Relaxed structures from a DFT study of C2H5 adsorbed on Ru(0001) precovered with 1.3 PhEt per nm²

They can include metastable forms and reference structures, such as a clean host or a free molecule. Learned potentials proposed many of the starting structures, and made any amorphous part.

A slab (C18H25Ru100), relaxed in rev-vdW-DF2 with the first 50 atoms held:
143
Lattice="13.5531 0 0 -6.7765 11.7373 0 0 0 25" pbc="T T F"
Ru 0 1.565 6
Ru 2.711 1.565 6
Ru 5.421 1.565 6
Ru 8.132 1.565 6
Ru 10.842 1.565 6
Ru -1.355 3.912 6
Ru 1.355 3.912 6
Ru 4.066 3.912 6
Ru 6.777 3.912 6
Ru 9.487 3.912 6
Ru -2.711 6.26 6
Ru 0 6.26 6
Ru 2.711 6.26 6
Ru 5.421 6.26 6
Ru 8.132 6.26 6
Ru -4.066 8.607 6
Ru -1.355 8.607 6
Ru 1.355 8.607 6
Ru 4.066 8.607 6
Ru 6.776 8.607 6
Ru -5.421 10.955 6
Ru -2.711 10.955 6
Ru 0 10.955 6
Ru 2.711 10.955 6
Ru 5.421 10.955 6
Ru 1.355 0.782 8.138
Ru 4.066 0.782 8.138
Ru 6.777 0.782 8.138
Ru 9.487 0.782 8.138
Ru 12.198 0.782 8.138
Ru 0 3.13 8.138
Ru 2.711 3.13 8.138
Ru 5.421 3.13 8.138
Ru 8.132 3.13 8.138
Ru 10.843 3.13 8.138
Ru -1.355 5.477 8.138
Ru 1.355 5.477 8.138
Ru 4.066 5.477 8.138
Ru 6.777 5.477 8.138
Ru 9.487 5.477 8.138
Ru -2.711 7.825 8.138
Ru 0 7.825 8.138
Ru 2.711 7.825 8.138
Ru 5.421 7.825 8.138
Ru 8.132 7.825 8.138
Ru -4.066 10.172 8.138
Ru -1.355 10.172 8.138
Ru 1.355 10.172 8.138
Ru 4.066 10.172 8.138
Ru 6.777 10.172 8.138
Ru -0.002 1.564 10.301
Ru 2.709 1.56 10.293
Ru 5.42 1.558 10.282
Ru 8.13 1.563 10.262
Ru 10.838 1.564 10.26
Ru -1.364 3.912 10.286
Ru 1.358 3.931 10.26
Ru 4.068 3.908 10.279
Ru 6.776 3.91 10.282
Ru 9.486 3.909 10.262
Ru -2.714 6.255 10.279
Ru 0 6.264 10.263
Ru 2.71 6.27 10.252
Ru 5.422 6.263 10.275
Ru 8.128 6.257 10.276
Ru -4.068 8.61 10.27
Ru -1.354 8.611 10.267
Ru 1.358 8.603 10.27
Ru 4.065 8.603 10.274
Ru 6.776 8.614 10.274
Ru -5.413 10.953 10.257
Ru -2.715 10.956 10.263
Ru -0.001 10.958 10.279
Ru 2.71 10.953 10.273
Ru 5.424 10.959 10.281
Ru 6.78 0.769 12.322
Ru 12.178 0.776 12.321
Ru 0.015 3.162 12.334
Ru 2.717 3.171 12.334
Ru 5.41 3.155 12.322
Ru -1.359 5.514 12.317
Ru 4.098 5.495 12.324
Ru 6.74 5.494 12.335
Ru 9.478 5.504 12.32
Ru -2.697 7.788 12.316
Ru 0.005 7.823 12.329
Ru 2.707 7.819 12.333
Ru 5.426 7.828 12.34
Ru 8.118 7.786 12.321
Ru 1.353 10.132 12.326
Ru 4.075 10.13 12.325
Ru -1.315 10.158 12.316
Ru 6.743 10.167 12.329
Ru 9.485 0.719 12.422
Ru 1.317 0.777 12.438
Ru 8.09 3.155 12.432
Ru 10.866 3.163 12.448
Ru 1.36 5.477 12.38
Ru -4.04 10.085 12.431
Ru 4.098 0.788 12.463
C 1.316 4.291 14.156
H 0.432 3.564 14.272
H 2.23 3.633 14.305
C 8.748 1.035 14.508
C 10.18 1.038 14.51
C 8.019 2.304 14.508
C 10.91 2.307 14.518
C 8.741 3.541 14.527
C -4.777 10.247 14.5
C -3.341 10.287 14.546
C -5.557 11.479 14.501
C -2.673 11.595 14.541
C 1.882 1.005 14.559
C 3.343 1.065 14.566
C 10.21 3.561 14.565
H 8.235 0.154 14.903
H 10.694 0.158 14.908
H 6.999 2.3 14.903
H 11.925 2.287 14.93
H 8.231 4.422 14.928
H -3.022 8.181 14.888
H -1.547 9.155 14.949
H -5.271 9.344 14.871
H -6.586 11.419 14.869
H -1.654 11.619 14.941
H 1.342 1.837 15.012
H 3.809 1.961 14.985
H -1.648 4.819 15.005
H -3.195 5.667 14.988
C -2.613 9.15 15.239
C -2.708 4.725 15.303
C 1.269 5.199 15.4
H 2.167 5.831 15.435
H 0.397 5.868 15.367
H 1.222 4.604 16.331
C 10.739 4.569 16.826
C -2.739 9.238 16.767
H 9.688 4.498 17.144
H -3.792 9.177 17.082
H -2.329 10.189 17.142
H 11.256 3.658 17.166
H -2.187 8.418 17.25
H -2.361 5.431 17.338

A slab (C18H25Ru100), relaxed in rev-vdW-DF2 with the first 50 atoms held:
143
Lattice="13.5531 0 0 -6.7765 11.7373 0 0 0 25" pbc="T T F"
Ru 0 1.565 6
Ru 2.711 1.565 6
Ru 5.421 1.565 6
Ru 8.132 1.565 6
Ru 10.842 1.565 6
Ru -1.355 3.912 6
Ru 1.355 3.912 6
Ru 4.066 3.912 6
Ru 6.777 3.912 6
Ru 9.487 3.912 6
Ru -2.711 6.26 6
Ru 0 6.26 6
Ru 2.711 6.26 6
Ru 5.421 6.26 6
Ru 8.132 6.26 6
Ru -4.066 8.607 6
Ru -1.355 8.607 6
Ru 1.355 8.607 6
Ru 4.066 8.607 6
Ru 6.776 8.607 6
Ru -5.421 10.955 6
Ru -2.711 10.955 6
Ru 0 10.955 6
Ru 2.711 10.955 6
Ru 5.421 10.955 6
Ru 1.355 0.782 8.138
Ru 4.066 0.782 8.138
Ru 6.777 0.782 8.138
Ru 9.487 0.782 8.138
Ru 12.198 0.782 8.138
Ru 0 3.13 8.138
Ru 2.711 3.13 8.138
Ru 5.421 3.13 8.138
Ru 8.132 3.13 8.138
Ru 10.843 3.13 8.138
Ru -1.355 5.477 8.138
Ru 1.355 5.477 8.138
Ru 4.066 5.477 8.138
Ru 6.777 5.477 8.138
Ru 9.487 5.477 8.138
Ru -2.711 7.825 8.138
Ru 0 7.825 8.138
Ru 2.711 7.825 8.138
Ru 5.421 7.825 8.138
Ru 8.132 7.825 8.138
Ru -4.066 10.172 8.138
Ru -1.355 10.172 8.138
Ru 1.355 10.172 8.138
Ru 4.066 10.172 8.138
Ru 6.777 10.172 8.138
Ru 1.363 3.905 10.245
Ru 6.776 8.605 10.242
Ru -0.001 10.957 10.246
Ru -0.002 1.565 10.272
Ru 2.713 1.572 10.281
Ru 5.422 1.562 10.275
Ru 8.132 1.56 10.28
Ru 10.84 1.563 10.281
Ru -1.355 3.908 10.277
Ru 4.061 3.911 10.277
Ru 6.776 3.912 10.277
Ru 9.489 3.912 10.285
Ru -2.711 6.26 10.268
Ru 0.004 6.257 10.287
Ru 2.711 6.261 10.274
Ru 5.43 6.265 10.275
Ru 8.129 6.261 10.275
Ru -4.063 8.608 10.261
Ru -1.348 8.601 10.28
Ru 1.353 8.604 10.271
Ru 4.067 8.608 10.269
Ru -5.416 10.949 10.274
Ru 5.419 10.95 10.282
Ru -2.706 10.958 10.292
Ru 2.705 10.959 10.29
Ru 1.369 0.776 12.321
Ru 12.18 0.805 12.327
Ru 10.834 3.129 12.34
Ru 5.392 3.168 12.33
Ru 8.144 3.178 12.329
Ru -1.398 5.504 12.329
Ru 4.071 5.471 12.322
Ru 9.523 5.453 12.333
Ru -2.698 7.786 12.322
Ru 0.001 7.776 12.345
Ru 2.699 7.801 12.319
Ru -4.059 10.188 12.335
Ru 4.064 10.18 12.338
Ru 4.015 0.818 12.353
Ru 6.777 0.836 12.415
Ru 9.536 0.805 12.358
Ru 0.004 3.111 12.368
Ru 2.701 3.134 12.411
Ru 6.776 5.43 12.351
Ru 1.371 5.481 12.368
Ru 5.381 7.803 12.41
Ru 8.164 7.808 12.367
Ru -1.378 10.153 12.366
Ru 1.379 10.153 12.37
Ru 6.78 10.203 12.369
C 1.452 3.848 14.058
H 0.365 3.442 14.218
H 1.281 4.993 14.225
C 5.531 0.045 14.432
C 7.993 0.066 14.435
C 6.709 7.139 14.433
C 5.466 9.268 14.439
C 5.435 7.822 14.55
C 7.969 7.848 14.51
C 7.946 9.289 14.48
C 0.001 9.637 14.484
C 6.705 10.015 14.516
C -1.257 10.335 14.51
C 1.249 10.354 14.51
C 6.756 0.808 14.555
H 4.599 0.566 14.711
H 8.916 0.6 14.719
H 6.723 6.072 14.712
H 4.55 9.807 14.729
H 0.008 8.58 14.78
H -4.695 9.826 14.775
H 8.835 7.336 14.936
H -2.125 9.837 14.947
H 6.687 11.023 14.938
H 5.862 2.718 14.954
H 7.63 2.72 14.994
H 4.24 6.09 14.956
H 3.339 7.608 14.968
H 2.122 9.873 14.96
C 6.74 2.129 15.289
C 4.299 7.149 15.282
H 2.247 2.315 15.391
C 2.168 3.411 15.352
H 3.186 3.824 15.391
H 1.616 3.753 16.247
C 6.705 1.949 16.812
C 4.452 7.222 16.807
H 5.809 1.39 17.123
H 5.383 6.733 17.133
H 7.588 1.395 17.164
H 4.481 8.267 17.152
H 6.691 2.925 17.32
H 3.61 6.721 17.308

A slab (C18H25Ru100), relaxed in rev-vdW-DF2 with the first 50 atoms held:
143
Lattice="13.5531 0 0 -6.7765 11.7373 0 0 0 25" pbc="T T F"
Ru 0 1.565 6
Ru 2.711 1.565 6
Ru 5.421 1.565 6
Ru 8.132 1.565 6
Ru 10.842 1.565 6
Ru -1.355 3.912 6
Ru 1.355 3.912 6
Ru 4.066 3.912 6
Ru 6.777 3.912 6
Ru 9.487 3.912 6
Ru -2.711 6.26 6
Ru 0 6.26 6
Ru 2.711 6.26 6
Ru 5.421 6.26 6
Ru 8.132 6.26 6
Ru -4.066 8.607 6
Ru -1.355 8.607 6
Ru 1.355 8.607 6
Ru 4.066 8.607 6
Ru 6.776 8.607 6
Ru -5.421 10.955 6
Ru -2.711 10.955 6
Ru 0 10.955 6
Ru 2.711 10.955 6
Ru 5.421 10.955 6
Ru 1.355 0.782 8.138
Ru 4.066 0.782 8.138
Ru 6.777 0.782 8.138
Ru 9.487 0.782 8.138
Ru 12.198 0.782 8.138
Ru 0 3.13 8.138
Ru 2.711 3.13 8.138
Ru 5.421 3.13 8.138
Ru 8.132 3.13 8.138
Ru 10.843 3.13 8.138
Ru -1.355 5.477 8.138
Ru 1.355 5.477 8.138
Ru 4.066 5.477 8.138
Ru 6.777 5.477 8.138
Ru 9.487 5.477 8.138
Ru -2.711 7.825 8.138
Ru 0 7.825 8.138
Ru 2.711 7.825 8.138
Ru 5.421 7.825 8.138
Ru 8.132 7.825 8.138
Ru -4.066 10.172 8.138
Ru -1.355 10.172 8.138
Ru 1.355 10.172 8.138
Ru 4.066 10.172 8.138
Ru 6.777 10.172 8.138
Ru 1.362 3.906 10.245
Ru 6.775 8.606 10.242
Ru -0.001 10.957 10.246
Ru -0.002 1.566 10.272
Ru 2.713 1.572 10.281
Ru 5.422 1.562 10.275
Ru 8.132 1.56 10.28
Ru 10.84 1.563 10.281
Ru -1.355 3.909 10.277
Ru 4.061 3.911 10.278
Ru 6.776 3.913 10.277
Ru 9.489 3.912 10.285
Ru -2.712 6.26 10.268
Ru 0.004 6.257 10.287
Ru 2.711 6.262 10.274
Ru 5.43 6.266 10.275
Ru 8.128 6.262 10.274
Ru -4.064 8.608 10.262
Ru -1.348 8.601 10.28
Ru 1.352 8.605 10.27
Ru 4.066 8.608 10.269
Ru -5.417 10.95 10.273
Ru -2.706 10.959 10.292
Ru 2.705 10.959 10.291
Ru 5.419 10.95 10.282
Ru 1.369 0.777 12.321
Ru 12.179 0.806 12.327
Ru 10.834 3.129 12.341
Ru 5.392 3.169 12.33
Ru 8.144 3.178 12.329
Ru -1.399 5.504 12.329
Ru 4.071 5.471 12.321
Ru 9.522 5.453 12.333
Ru -2.7 7.786 12.323
Ru 0 7.776 12.345
Ru 2.696 7.801 12.319
Ru -4.061 10.19 12.334
Ru 4.062 10.18 12.34
Ru 4.014 0.818 12.354
Ru 6.778 0.837 12.415
Ru 9.535 0.805 12.357
Ru 0.004 3.112 12.368
Ru 2.701 3.135 12.411
Ru 6.777 5.431 12.35
Ru 1.37 5.482 12.368
Ru 5.379 7.804 12.41
Ru 8.162 7.809 12.366
Ru -1.38 10.152 12.366
Ru 1.376 10.154 12.369
Ru 6.78 10.205 12.37
C 1.451 3.852 14.057
H 0.365 3.444 14.219
H 1.279 4.997 14.224
C 5.512 0.052 14.427
C 7.973 0.068 14.441
C 6.713 7.152 14.435
C 5.444 9.264 14.436
C 5.431 7.818 14.549
C 7.965 7.876 14.51
C 7.924 9.317 14.481
C -0.024 9.642 14.484
C 6.674 10.027 14.516
C -1.279 10.343 14.51
C 1.226 10.355 14.51
C 6.738 0.813 14.556
H 4.58 0.576 14.702
H 8.897 0.599 14.727
H 6.74 6.085 14.715
H 4.521 9.792 14.725
H -0.02 8.585 14.78
H -4.725 9.865 14.778
H 5.848 2.729 14.933
H 4.254 6.073 14.947
H 8.835 7.375 14.94
H -2.151 9.847 14.944
H 6.642 11.036 14.935
H 7.615 2.72 15.004
H 3.336 7.58 14.961
H 2.095 9.872 14.964
C 6.717 2.135 15.285
C 4.3 7.131 15.277
H 2.247 2.322 15.395
C 2.169 3.418 15.353
H 3.188 3.831 15.388
H 1.62 3.764 16.247
C 6.652 1.962 16.808
C 4.445 7.202 16.803
H 5.745 1.411 17.104
H 5.379 6.721 17.132
H 7.523 1.401 17.179
H 4.464 8.247 17.15
H 6.636 2.94 17.312
H 3.606 6.692 17.299

A slab (C18H25Ru100), relaxed in rev-vdW-DF2 with the first 50 atoms held:
143
Lattice="13.5531 0 0 -6.7765 11.7373 0 0 0 25" pbc="T T F"
Ru 0 1.565 6
Ru 2.711 1.565 6
Ru 5.421 1.565 6
Ru 8.132 1.565 6
Ru 10.842 1.565 6
Ru -1.355 3.912 6
Ru 1.355 3.912 6
Ru 4.066 3.912 6
Ru 6.777 3.912 6
Ru 9.487 3.912 6
Ru -2.711 6.26 6
Ru 0 6.26 6
Ru 2.711 6.26 6
Ru 5.421 6.26 6
Ru 8.132 6.26 6
Ru -4.066 8.607 6
Ru -1.355 8.607 6
Ru 1.355 8.607 6
Ru 4.066 8.607 6
Ru 6.776 8.607 6
Ru -5.421 10.955 6
Ru -2.711 10.955 6
Ru 0 10.955 6
Ru 2.711 10.955 6
Ru 5.421 10.955 6
Ru 1.355 0.782 8.138
Ru 4.066 0.782 8.138
Ru 6.777 0.782 8.138
Ru 9.487 0.782 8.138
Ru 12.198 0.782 8.138
Ru 0 3.13 8.138
Ru 2.711 3.13 8.138
Ru 5.421 3.13 8.138
Ru 8.132 3.13 8.138
Ru 10.843 3.13 8.138
Ru -1.355 5.477 8.138
Ru 1.355 5.477 8.138
Ru 4.066 5.477 8.138
Ru 6.777 5.477 8.138
Ru 9.487 5.477 8.138
Ru -2.711 7.825 8.138
Ru 0 7.825 8.138
Ru 2.711 7.825 8.138
Ru 5.421 7.825 8.138
Ru 8.132 7.825 8.138
Ru -4.066 10.172 8.138
Ru -1.355 10.172 8.138
Ru 1.355 10.172 8.138
Ru 4.066 10.172 8.138
Ru 6.777 10.172 8.138
Ru 6.777 3.912 10.245
Ru -1.36 8.614 10.242
Ru -5.422 10.956 10.243
Ru -0.003 1.567 10.273
Ru 2.713 1.564 10.27
Ru 5.428 1.565 10.29
Ru 8.128 1.566 10.278
Ru 10.839 1.565 10.274
Ru -1.35 3.913 10.281
Ru 1.357 3.909 10.274
Ru 4.061 3.917 10.271
Ru 9.481 3.913 10.275
Ru -2.707 6.264 10.286
Ru 0 6.273 10.271
Ru 2.711 6.257 10.285
Ru 5.415 6.259 10.275
Ru 8.134 6.255 10.287
Ru -4.071 8.61 10.279
Ru 1.343 8.605 10.276
Ru 4.071 8.611 10.272
Ru 6.781 8.608 10.265
Ru -2.714 10.959 10.281
Ru 0 10.951 10.288
Ru 2.713 10.952 10.28
Ru 5.422 10.958 10.271
Ru 9.52 0.738 12.332
Ru 4.083 0.77 12.341
Ru 12.159 0.81 12.34
Ru -0.005 3.143 12.33
Ru 2.691 3.148 12.322
Ru 10.891 3.119 12.332
Ru -1.39 5.449 12.327
Ru 4.043 5.492 12.34
Ru -2.683 7.794 12.32
Ru 2.759 7.847 12.329
Ru 5.398 7.833 12.321
Ru 8.157 7.816 12.343
Ru -1.303 10.151 12.326
Ru 1.363 10.19 12.336
Ru 4.048 10.167 12.33
Ru 6.785 0.727 12.358
Ru 1.358 0.814 12.368
Ru 5.39 3.117 12.368
Ru 8.178 3.1 12.41
Ru 1.338 5.482 12.376
Ru 6.773 5.51 12.365
Ru 9.535 5.498 12.354
Ru 0.039 7.785 12.411
Ru -4.012 10.145 12.416
Ru 6.753 10.156 12.367
H 1.089 5.768 14.281
C 0.69 6.859 14.264
C 6.891 2.429 14.432
C 8.103 4.573 14.43
C -5.297 9.448 14.432
C -4.061 11.575 14.434
C 1.473 0.587 14.508
C 5.62 3.124 14.508
C 5.621 4.563 14.475
C 6.855 5.305 14.506
C 6.991 10.156 14.51
C -6.544 11.594 14.487
C 8.154 3.129 14.55
H 2.645 7.831 14.643
C -4.027 10.133 14.557
H 3.638 0.371 14.721
H 6.894 1.363 14.716
H 9.02 5.119 14.712
H 8.251 8.382 14.718
H 12.872 0.387 14.783
H 4.701 5.084 14.772
H -0.277 6.718 14.779
H 1.488 1.589 14.943
H -2.812 8.406 14.938
H 6.127 9.645 14.941
H 9.373 1.419 14.996
H 4.764 2.609 14.951
H 10.251 2.955 14.978
H 6.855 6.304 14.951
H -1.925 9.936 14.951
C 1.654 7.673 15.128
C 9.299 2.484 15.294
H 1.247 8.673 15.337
C -2.877 9.463 15.269
H 1.866 7.166 16.089
C 9.136 2.595 16.816
C -3.014 9.529 16.796
H 9.094 3.648 17.133
H -3.938 9.033 17.131
H -3.047 10.573 17.145
H 8.209 2.104 17.151
H 9.98 2.118 17.335
H -2.163 9.033 17.285
